r²SCAN run on Li7NbO6 (R3), neutral Li vacancy (site 3 of 3), 28-atom cell, from the pure elements finished: E_f = 4.57 eV
r²SCAN run on Y-Sc-In compound Y3ScIn4 (P4/mmm), In_Y^× (8-fold site), 32-atom cell, chemical potentials of the pure elements finished: E_f = 1.21 eV
r²SCAN run on Al4 In2 P5 Sb1 (Cm), V_Al^× (site 2 of 4), 36-atom cell, chemical potentials of the pure elements finished: E_f = 4.48 eV
PET-OMAD-S (machine-learned potential) run on AgCu5P (silver copper phosphide) (P4/mmm), V_Cu^× (11-fold site), 28-atom cell, chemical potentials of the pure elements finished: E_f = 0.69 eV
GGA-PBEsol run on LaHI2, neutral H vacancy in a sheet, 64-atom cell, from the pure elements finished: E_f = 1.09 eV
rev-vdW-DF2 run on MgSn2O3 (magnesium tin oxide) (Pmmn), V_Mg^×, 24-atom cell, chemical potentials of the pure elements (remark: doubtful: it includes the strain energy of another functional's geometry) finished: E_f = 5.06 eV
GGA-PBEsol run on Ca-Zn-Sn compound Ca2ZnSn (P4/mmm), Ca_i^×, 32-atom cell, chemical potentials of the pure elements finished: E_f = 1.03 eV
r2SCAN+D3(BJ) run on ordered PtSe1.8Te0.2 (P3m1), V_Se^× (site 2 of 9), 60-atom cell, chemical potentials of the pure elements finished: E_f = 2.13 eV
HSE run on Pd-Au-Ag compound Pd4Au2Ag (P1), V_Pd^× (site 8 of 8), 28-atom cell, chemical potentials of the pure elements (remark: doubtful: it includes the strain energy of another functional's geometry) finished: E_f = 1.25 eV
PET-OMat-S (machine-learned potential) run on Sc4Al3N7 (scandium aluminum nitride) (Cm), V_Al^× (site 3 of 3), 42-atom cell, chemical potentials of the pure elements finished: E_f = 7.02 eV
PET-OMat-S (machine-learned potential) run on Pb3 S2 Te1 (P-1), V_Pb^× (next to 5 S and 1 Te), 24-atom cell, chemical potentials of the pure elements finished: E_f = 1.94 eV
rVV10 run on SnMoTe4 (tin molybdenum telluride) (P-6m2), H_i^×, 24-atom cell, chemical potentials of the pure elements finished: E_f = 0.77 eV
GGA-PBEsol run on HfRhP (hafnium rhodium phosphide) (P31m), V_P^× (next to 3 Hf and 6 Rh), 27-atom cell, chemical potentials of the pure elements finished: E_f = 2.01 eV
GGA-PBEsol run on InAl2As3 (indium aluminum arsenide) (P3m1), V_Al^× (site 4 of 4), 36-atom cell, chemical potentials of the pure elements (remark: doubtful) finished: E_f = 2.87 eV
LDA run on In1 Sb1 Se3, V_Sb^× in a sheet, 20-atom cell, chemical potentials of the pure elements (remark: doubtful: it includes the strain energy of another functional's geometry) finished: E_f = 2.28 eV
HSE run on Pd5Te (palladium telluride) (Cmmm), V_Te^×, supercell of 36 atoms, under palladium-rich conditions (remark: doubtful: it includes the strain energy of another functional's geometry) finished: E_f = 1.01 eV
r2SCAN+D3(BJ)-ATM run on Cs2Li2TiO4 (P-1), neutral O vacancy (site 3 of 4), 36-atom cell, from the pure elements (remark: doubtful: it includes the strain energy of another functional's geometry) finished: E_f = 6.50 eV
rVV10 run on ordered SnS1.5Te0.5 (P1), O_i^×, 24-atom cell, chemical potentials of the pure elements finished: E_f = -1.39 eV
MACE-MPA-0 (machine-learned potential) run on LuCr4Al8 (I4/mmm), neutral Cr-on-Al antisite (14-fold site), 26-atom cell, from the pure elements finished: E_f = 0.95 eV
GGA-PBEsol run on La-Zn-Sn compound La3Zn2Sn2 (Immm), V_Sn^×, 35-atom cell, chemical potentials of the pure elements finished: E_f = 3.03 eV
BLYP run on CaMgIn (P31m), neutral Mg-on-Ca antisite, 27-atom cell, from the pure elements (remark: doubtful: it includes the strain energy of another functional's geometry) finished: E_f = 0.80 eV
GGA-PBEsol run on ordered Sc0.4In0.6N (R3m), V_Sc^× (site 2 of 2), 30-atom cell, chemical potentials of the pure elements finished: E_f = 10.11 eV
PET-OMat-S+D3(BJ) (machine-learned potential) run on Cd5 Mg1 S2 Te4 (Cm), V_Te^× (site 3 of 4), 24-atom cell, chemical potentials of the pure elements finished: E_f = 2.32 eV
r²SCAN run on Mn-Fe-Pt-Ni compound MnFe2PtNi2 (P4mm), Fe_Mn^×, 54-atom cell, chemical potentials of the pure elements (remark: not the ground state) finished: E_f = 0.48 eV